Q: What does r2SCAN molecular dynamics give for the recoil ejection of HfF from the surface of rearranged form of bare monoclinic HfO2(001), then modified (O replaced by 2 F: 11.4 per nm²) (kick along the outward normal to the group HfF as a whole with ligands that it shared with its neighbours, which has 2 Hf-O, 4 Hf-F and 1 F-Hf bonds to the surface and whose Hf lies 1.22 Å below the highest atom, 1.06 nm² cell at 0 K) (remark: not checked against measurements)?
A: The outward kinetic energy left to the HfF4 once it has escaped (estimated after a recoil of 21.6 eV) is 2.69 eV, the outward kinetic energy left to the HfF4 once it has escaped (estimated after a recoil of 24.45 eV) is 4.66 eV and the outward kinetic energy left to the HfF4 once it has escaped (estimated after a recoil of 31.57 eV) is 13.75 eV.

Q: What does HSE06 on r2SCAN geometries give for an O atom (bonded to 1 In and 3 Ga; 2.68 Å from the defect) at an O vacancy holding two H (charge 0; as two H on metals; the missing O was bonded to 1 In and 2 Ga; nearest metals Ga at 2.0 Å, Ga at 2.1 Å, In at 2.4 Å, In at 2.9 Å and Ga at 3.6 Å) in a-InGaO (In:Ga = 2:1) (remark: such values missed their lab check; a learned potential made the glass)?
A: The quadrupole coupling C_Q of ¹⁷O is 2.33 MHz.

Task: estimate the PBEsol result for layered hexagonal (held flat) AlN with Sr on 8.33% of the cation sites and Sn on 8.33% of the cation sites (stress-free, one quasi-random Al40Sr4Sn4N48 cell) (remark: not checked against measurements).
Answer: lattice constant a 3.408 Å and lattice constant c 4.357 Å

Task: estimate the HSE06 result for an added C atom (bonded to 3 O at 1.23 to 1.32 Å; 3.3 Å into the amorphous InGaZnO4 from the interface) at C on O's site with added H (charge +7; 4.6 Å into the amorphous InGaZnO4 from the interface) in a stack of non-crystalline Al2O3 layer over a non-crystalline InGaZnO4 underlayer (remark: one small model of the interface; includes a wider rearrangement of the stack; an unsure alignment; atoms move off their sites).
Answer: intrinsic-atomic-orbital (IAO) charge of C (ground state) 0.72 e

Q: What does HSE06 on r2SCAN geometries give for a recoiling As atom in InGaAs2 (CuAu-ordered zinc blende structure, bonded to 2 Ga and 2 In, 144-atom cell at 0 K, kicked along [-1 0.89 0.53], 12° from pointing at a bonded neighbour, on a line that passes 0.5 Å from the Ga atom 2.4 Å ahead, one trajectory after a recoil of 10.9 eV) (remark: not checked against measurements)?
A: The energy stored in the relaxed damage is 4.89 eV.

Q: What does r2SCAN+rVV10 with PBEsol's Born charges and ε∞ give for a perovskite cell of 8 SrTiO3 units with co-substitution of 2 Sr by Ba and 2 Ti by Zr (one quasi-random cell, stress-free, space group Cc, pseudocubic axes a ≤ b ≤ c, single domain at 0 K and fixed strain) (remark: this method missed its lab check; the cell is polar, so this may be a frozen ferroelectric's response; omits the quantum motion that keeps real SrTiO3 non-polar)?
A: The mean static permittivity is 67.6, the static permittivity along a is 79.8, the static permittivity along b is 79.8 and the static permittivity along c is 43.2.

Q: What does RPBE ΔSCF on r2SCAN+rVV10 geometries give for a C atom (in C5HF6O2; bonded to H and 2 C, and to 2 Ta of the surface) of reacted hexafluoroacetylacetone (enol) (split into C5HF6O2 (on Ta) and H (on Ta)) on bare θ-TaN(0001), ending in Ta (coverage 1.12 per nm²) (remark: not checked against measurements; the surface is metastable, as it has a lower form; other products may be lower)?
A: The core-level C 1s binding-energy shift (relative to C bonded to H and 2 C in gaseous Hhfac, after adding the adsorbate-free surface's work function) is -1.94 eV.

Task: estimate the r²SCAN result for C at the Σ17 (530)[001] symmetric tilt grain boundary in bcc W (one solute atom per 0.88 nm²) (remark: this method missed its lab check).
Answer: segregation energy from an interstitial site in bulk W (negative if bound) (most stable site) -2.83 eV

Q: What does HSE06 on r2SCAN geometries give for a Zn atom (bonded to 4 O; 3.18 Å from the defect) at interstitial H (charge -1; as H on metal; nearest metals Zn at 1.7 Å, Ga at 1.8 Å, Zn at 2.2 Å, Zn at 3.0 Å and Zn at 3.1 Å) in a-GaZnO (Ga:Zn = 1:5) (remark: such values missed their lab check; a learned potential made the glass; usually not the lowest form at this charge)?
A: The quadrupole coupling C_Q of ⁶⁷Zn is 19.1 MHz.

Q: What does RPBE give for an O vacancy near the interface of Al2O3 on Al0.25Ga0.75N(0001) (1.1 Å into the amorphous Al2O3 from interface 1, the Ga face, (0001), of Al0.25Ga0.75N against Al2O3, total charge 0, reaction: the O vacancy + H2 → 2 H on its cations) (remark: one path at one site in one model; not checked against measurements)?
A: The energy of the final state relative to the neutral site alone and H2 in the gas is -0.35 eV.

Task: estimate the r2SCAN with a full core hole result for an O atom (neighbours In at 2.07 Å (which has 5 O), In at 2.15 Å (5 O), In at 2.21 Å (6 O), In at 2.30 Å (6 O)) in In2O3 in the amorphous phase (defect-free, quenched sample 5, 1 eV broadening, energy scale calibrated to ZnO's measured peak) (remark: such values missed their lab check; a learned potential made the glass).
Answer: onset of the O K-edge absorption (where the cross-section reaches 0.25 Mb) 531.36 eV, centroid of the O K-edge absorption (over 528 to 548 eV) 538.52 eV, peak energy of the O K-edge absorption (1st of 3 peaks) 533.0 eV, peak energy of the O K-edge absorption (2nd of 3 peaks) 537.8 eV and peak energy of the O K-edge absorption (3rd of 3 peaks) 540.8 eV

Task: estimate the rev-vdW-DF2//r2SCAN+rVV10 result for the reaction Si3H8(g) → SiH(SiH3)2* + H* (dissociative adsorption; SiH(SiH3)2 goes to the Ge atom and H to the Sn atom) at the two atoms of one dimer (bare Ge and bare Sn) on otherwise H-terminated Ge(001)-(2×1) (2.56 nm² cell) (remark: not checked against measurements).
Answer: adsorption energy before reaction (negative if bound) -0.56 eV and reaction energy (from the separated reactants to the product) -1.26 eV